{"compound": "Ga2GeTe4", "space_group": "C2/m", "method": "r2SCAN meta-GGA", "near-Fermi-level density of states (DOS, window half-width ≈ 0.2 eV) [states/eV per atom]": 0.254}
{"compound": "ordered Al₁.₅In₀.₅SSe₂", "space_group": "P1", "method": "r2SCAN meta-GGA", "hole effective mass mh* harmonically averaged over directions [m₀]": 0.855, "highest phonon frequency at q = 0 for the cell used in the calculation [cm⁻¹]": 494.5, "mixing energy relative to Al₂SSe₂ and In₂SSe₂ in the Cc structure [meV/atom]": 1.644}